Calculated properties

theta-Al2O3 (space group C2/m), (100) surface, 17.4 Å film | GGA-PBE | ionisation energy: 6.84 eV
anatase HfO2 (space group I41/amd), (110) surface, 4.2 Å film | GGA-PBEsol | ionisation energy: 5.34 eV
rhombohedral BeSiP2 (space group R3m), (11-20) facet, 10.8 Å film | PBE+D3 | ionisation energy: 5.12 eV
thortveitite-type lutetium pyrosilicate, (1 1 0) facet, 10.6 Å film | r²SCAN | ionisation energy: 6.93 eV